crystal  space group  case  method  density of states within about 0.4 eV of the Fermi energy [states/eV per atom]
CaSn2  R-3m  -  MGGAC  0.209
Sn3Si3C2  Pmm2  -  TM  0.187
Zr2TiRh3  Immm  neutral Rh_i, 36-atom supercell  DFT-PBEsol  0.631
BaCu2Si  R-3m  neutral Si-on-Cu antisite, 32-atom cell  DFT-PBEsol  0.426
TiMoAl4  I-4m2  -  DFT (LDA)  0.648
Nb3Ru4In  R-3m  Pt_Ru (next to 1 In, 7 Nb and 6 Ru), site fraction 1/16  DFT (r2SCAN)  0.753
La2Al2Ge  Cmcm  -  DFT-PBEsol  0.672
NbPt2  Immm  Pb_Nb, site fraction 1/9  DFT (r2SCAN)  0.574
Ba4CaInAl5  P-6m2  -  PBEsol+D3(BJ)  0.622
Au3In3Sn  R-3  Bi substituting for Sn, 1 in 4  BEEF-vdW  0.395
Cu3SbTe4  Pmn21  -  r²SCAN+D4  0.370
PtBiSb  P213  -  GAM  0.350